BEEF-vdW run on VW8 (I4/mmm) finished: E_form = -0.04 eV per atom
DFT (PBEsol) run on HgSnBi2 (P42/mmc, #131) finished: E_form = 0.05 eV per atom
SevenNet-0 (machine-learned potential) run on Mg2VTaN4 (P2/m, #10) finished: E_form = -1.08 eV per atom
vdW-DF3-opt2 run on Ta2NbMo3 (I4/mmm), I4/mmm order with 67% unlike pairs (remark: doubtful: it includes the strain energy of another functional's geometry) finished: E_form = -0.17 eV per atom
DFT (r2SCAN) run on ordered Hg0.5Zn0.5Se0.5Te0.5 (P3m1, #156) finished: E_form = -0.39 eV per atom
TM run on FeIrPtGa (F-43m, #216) finished: E_form = -0.28 eV per atom
DFT (PBEsol) run on Fe6IrAl (R-3m, #166) finished: E_form = -0.09 eV per atom
vdW-DF3-opt2 run on ordered InP0.5As0.5 (P4/mmm, #123) finished: E_form = -0.02 eV per atom